Computed values

According to PBEsol, a substitutional vanadium impurity at the carbon site in 4H-silicon carbide (space group P6_3mc, no. 186) (4H polytype, quasi-cubic (k) C site, neutral, 3 unpaired electrons, V relaxed off the site, like an interstitial beside a vacancy) (remark: from a small supercell, whose images affect the defect strongly) has a shortest V–C distance among the neighbors of V and of its initial site of 2.14 Å, a V–C bond-stretching force constant (closest C atom among the neighbours of V and of its original site) of 7.4 eV/Å², an interatomic distance from V to each of its 2nd to 3rd nearest C among the neighbours of V and of its original site of 2.17 Å, a V–C bond-stretching force constant k (2nd–3rd closest C among the neighbours of V and of its original site) of 6.3 eV/Å², a distance r(V–Si) to the 2 nearest Si atoms adjacent to V or to its site before relaxation of 2.20 Å and a longitudinal force constant between V and each of the 2 nearest Si atoms neighboring it or its starting site of 14.1 eV/Å².